We ran r²SCAN+rVV10 on NaRhAs (P4/nmm) and found that its density is 5.96 g/cm³, its cohesive energy is 3.91 eV/atom and its states at Fermi level is 0.631 per eV per atom.
We ran DFT-r2SCAN on cubic strontium cobalt tantalum oxide (Sr2CoTaO6) (Fm-3m, #225) and found that its density is 7.25 g/cm³ and its cohesive energy is 6.16 eV/atom.
We ran DFT-r2SCAN on tetragonal barium copper scandium oxide (Ba2CuScO4) (P4/mmm, #123) and found that its density is 5.47 g/cm³, its energy above competing phases is -43 meV/atom and its cohesive energy is 5.72 eV/atom.
When triclinic lithium chromium oxide (Li3Cr2O5) (P1, #1) is calculated with r²SCAN+U, the density is 4.01 g/cm³ and the energy above competing phases is 22 meV/atom.
We ran r²SCAN+rVV10 on orthorhombic sodium titanium oxide (Na4Ti11O24) (Amm2, #38) and found that its density is 3.38 g/cm³, its energy above competing phases is 57 meV/atom and its cohesive energy is 6.39 eV/atom.
When As2OS2 (Cm) is calculated with r²SCAN+rVV10, the density is 3.05 g/cm³, the energy above competing phases is 128 meV/atom and the cohesive energy is 3.44 eV/atom.
We ran PBE+U on hexagonal iron aluminum rhodium oxide (FeAlRh2O6) (P-6m2, #187) and found that its density is 6.00 g/cm³.
We ran DFT-r2SCAN on Ti2VH6 (I4/mmm) and found that its density is 4.08 g/cm³, its energy above competing phases is 5 meV/atom, its cohesive energy is 3.57 eV/atom and its states at Fermi level is 0.33 per eV per atom.
We ran DFT-PBE on SrBr (Fm-3m) and found that its density is 4.14 g/cm³, its energy above competing phases is 282 meV/atom, its cohesive energy is 2.83 eV/atom and its states at Fermi level is 0.76 per eV per atom.
We ran DFT-r2SCAN on tetragonal niobium cobalt beryllium silicide (NbCo4Be2Si2) (I4/mmm, #139) and found that its density is 7.07 g/cm³, its cohesive energy is 5.18 eV/atom and its states at Fermi level is 0.324 per eV per atom.
When Cu3Mg5O8 (Pccm) is calculated with DFT-r2SCAN, the density is 4.87 g/cm³, the energy above competing phases is 51 meV/atom and the cohesive energy is 4.78 eV/atom.
When trigonal tantalum tungsten aluminum boride (Ta4WAl3B) (P-31m, #162) is calculated with DFT-PBE, the density is 11.92 g/cm³, the energy above competing phases is -7 meV/atom, the cohesive energy is 6.77 eV/atom and the states at Fermi level is 0.25 per eV per atom.